Computed values

r2SCAN+rVV10 run on triclinic BaAg2SnSeS3 (P1, no. 1) finished: elastic constant (C45) = 0.3 GPa, elastic constant (C46) = -2.0 GPa, elastic constant (C56) = 4.1 GPa
r2SCAN run on hexagonal LiYbPb (P-6m2, no. 187) finished: elastic constant (C11) = 89.4 GPa, elastic constant (C12) = 18.2 GPa, elastic constant (C13) = 15.0 GPa, elastic constant (C33) = 74.2 GPa, elastic constant (C44) = 33.7 GPa
r2SCAN run on monoclinic HfMo2Mn9 (Cm, no. 8) finished: elastic constant (C46) = 1.8 GPa
r2SCAN run on MgCuAuIn (F-43m) finished: elastic constant (C11) = 102 GPa, elastic constant (C12) = 95.7 GPa, elastic constant (C44) = 57.4 GPa